Calculated properties

* free monolayer of h-BN, recoil ejection of B from the surface, kick 50° from the outward normal at a random open azimuth to the B atom, which has 3 B-N bonds to the surface and is outermost, 4.06 nm² cell at 0 K, one trajectory after a recoil of 20.46 eV: r²SCAN molecular dynamics kinetic energy of B along the surface normal at t = 4.53 fs 7.53 eV, kinetic energy of B along the surface normal at t = 8.9 fs 5.70 eV, kinetic energy of B along the surface normal at t = 15.17 fs 3.03 eV, kinetic energy of B along the surface normal at t = 21.81 fs 2.19 eV, kinetic energy of B along the surface normal at t = 32.14 fs 0.95 eV, kinetic energy of B along the surface normal at t = 49.56 fs 0.22 eV